First-principles data

Formula, Symmetry, Method, Result, experiment
RbNaCdTe₂, I4̄m2, r²SCAN, volumetric mass density 4.49 g/cm^3; decomposition energy ΔEd (compound minus competing phases) 3 meV per atom; atomisation energy per atom 2.46 eV per atom, -
Cs₃Mn₂F₉, C2, r²SCAN+U+rVV10, volumetric mass density 4.43 g/cm^3; decomposition energy ΔEd (compound minus competing phases) 53 meV per atom, -
Ba₂PbFeO₆, P4mm, r²SCAN, volumetric mass density 7.43 g/cm^3; decomposition energy ΔEd (compound minus competing phases) 55 meV per atom; atomisation energy per atom 4.89 eV per atom; N(EF) 0.11 per eV per atom, -
Ba₄Fe₂Te₄Br₅, I4/m, r²SCAN+rVV10, volumetric mass density 5.03 g/cm^3; decomposition energy ΔEd (compound minus competing phases) 78 meV per atom; atomisation energy per atom 4.07 eV per atom, -
La₂Os₂Zn, Immm, r²SCAN, volumetric mass density 10.66 g/cm^3; atomisation energy per atom 5.29 eV per atom; N(EF) 0.61 per eV per atom, -
MgNiCuIn, F-43m, r²SCAN, volumetric mass density 7.27 g/cm^3; atomisation energy per atom 3.30 eV per atom; N(EF) 0.36 per eV per atom, -
CsFeTiO₄, P321, r²SCAN+U, volumetric mass density 3.67 g/cm^3; decomposition energy ΔEd (compound minus competing phases) 29 meV per atom, -
Zr3Te2S2Br4, P2/m, r²SCAN, volumetric mass density 4.41 g/cm^3; decomposition energy ΔEd (compound minus competing phases) 20 meV per atom; atomisation energy per atom 4.48 eV per atom, -
Re₃S₂I₂Br₃, C2/m, GGA-PBE, volumetric mass density 4.07 g/cm^3; decomposition energy ΔEd (compound minus competing phases) -71 meV per atom; atomisation energy per atom 4.10 eV per atom, -
BaTaS3, P63/mmc, HSEsol, volumetric mass density 6.06 g/cm^3; decomposition energy ΔEd (compound minus competing phases) -7 meV per atom, "density 5.8 g/cm³ (hexagonal, BaVS3 type)"
LiCaIr, F4̄3m, r²SCAN, volumetric mass density 6.13 g/cm^3; atomisation energy per atom 3.49 eV per atom, -
NaCr₂O₃, R3̄m, r²SCAN, volumetric mass density 4.61 g/cm^3; decomposition energy ΔEd (compound minus competing phases) 38 meV per atom; atomisation energy per atom 4.93 eV per atom; N(EF) 0.03 per eV per atom, -